rutile TiO$_{2}$, Cr on the Ti site (CrTi) / r²SCAN / unpaired-spin count for q = +2: 0.0 / unpaired-spin count for q = +1: 1 / unpaired-spin count for q = 0: 2 / unpaired-spin count for q = -1: 3 / local magnetic moment on the Cr atom in charge state +1, within its PAW sphere: 1.09 Bohr magnetons / local magnetic moment on the Cr atom in charge state 0, within its PAW sphere: 1.86 Bohr magnetons
3C-SiC (F$\bar{4}$3m), Cr on the C site (CrC) / r²SCAN / unpaired-spin count for q = +3: 1 / unpaired-spin count for q = +2: 2 / unpaired-spin count for q = +1: 3 / unpaired-spin count for q = 0: 2 / local magnetic moment on the Cr atom in charge state +3, within its PAW sphere: 0.81 Bohr magnetons / local magnetic moment on the Cr atom in charge state +2, within its PAW sphere: 1.47 Bohr magnetons
GaAl$_{7}$N$_{8}$ (Cm), Ru on the Ga site (RuGa), chemically ordered alloy / r²SCAN (remark: the spin is unsure) / unpaired-spin count for q = +3: 2 / unpaired-spin count for q = +2: 1 / unpaired-spin count for q = +1: 0.0 / unpaired-spin count for q = 0: 1 / unpaired-spin count for q = -2: 3 / local magnetic moment on the Ru atom in charge state +3, within its PAW sphere: 1.14 Bohr magnetons
C (Fd$\bar{3}$m), substitutional Mo atom (MoC) / r²SCAN (remark: the spin is unsure) / unpaired-spin count for q = +2: 0.0 / unpaired-spin count for q = +1: 1 / unpaired-spin count for q = 0: 2 / unpaired-spin count for q = -1: 1 / local magnetic moment on the Mo atom in charge state +1, within its PAW sphere: 0.85 Bohr magnetons / local magnetic moment on the Mo atom in charge state 0, within its PAW sphere: 1.64 Bohr magnetons
HfZrO$_{4}$ (P$\bar{1}$), Al on the Hf site (AlHf), chemically ordered alloy / r²SCAN / unpaired-spin count for q = +1: 0.0 / unpaired-spin count for q = 0: 1 / unpaired-spin count for q = -1: 0.0
hexagonal BN, Ni on the B site (NiB) / r2SCAN+rVV10 / unpaired-spin count for q = -1: 2 / unpaired-spin count for q = -2: 1 / local magnetic moment on the Ni atom in charge state -1, within its PAW sphere: 1.35 Bohr magnetons / local magnetic moment on the Ni atom in charge state -2, within its PAW sphere: 0.84 Bohr magnetons
Si2CN4 (Aea2), interstitial As / r²SCAN (remark: the spin is unsure; a lower state may be missing) / unpaired-spin count for q = +3: 0.0 / unpaired-spin count for q = +2: 1 / unpaired-spin count for q = +1: 0.0 / unpaired-spin count for q = 0: 1 / unpaired-spin count for q = -1: 0.0 / unpaired-spin count for q = -2: 1
zinc-blende CdS, Sb on the Cd site (SbCd) / r²SCAN / unpaired-spin count for q = +3: 0.0 / unpaired-spin count for q = +2: 1 / unpaired-spin count for q = +1: 0.0 / local magnetic moment on the Sb atom in charge state +2, within its PAW sphere: 0.12 Bohr magnetons